Simulation summary

formula  space group  functional  Nv*K* (electrons)
Cu4TiTe4  P-43m  derived from a calculation of effective masses (r2SCAN on HSE06's structure, without spin-orbit coupling)  10.4
rutile (TiO2)  -  derived from a calculation of effective masses (r2SCAN on HSE06's structure, without spin-orbit coupling)  3.6
hexagonal CuSbTe2  #186  derived from a calculation of effective masses (r2SCAN on HSE06's structure, without spin-orbit coupling)  6.8